{"formula": "SrSb2", "sg": "P21/m", "xc": "r2SCAN+rVV10", "−ε1/ε2 at 532 nm": 0.00, "reflectance (532 nm) [%]": 48, "visible light transmission (VLT) at 10 nm film thickness [%]": 24, "difference in reflectivity between polarization directions at a wavelength of 532 nm [points]": 9}
{"formula": "BaPb2Sb2", "sg": "R-3m", "xc": "r2SCAN+rVV10", "−ε1/ε2 at 532 nm": 0.00, "reflectance (532 nm) [%]": 52, "visible light transmission (VLT) at 10 nm film thickness [%]": 17, "difference in reflectivity between polarization directions at a wavelength of 532 nm [points]": 11}